Computed values

With MACE-MPA-0 (machine-learned potential), we obtain for Ti4LiAg [P4/mmm] an E_f of 0.04 eV/atom. With vdW-DF-cx, we obtain for Cu3GaLa2O6 [C2/m, #12] (remark: doubtful) a directionally averaged hole effective mass (harmonic mean) of 2.939 m0.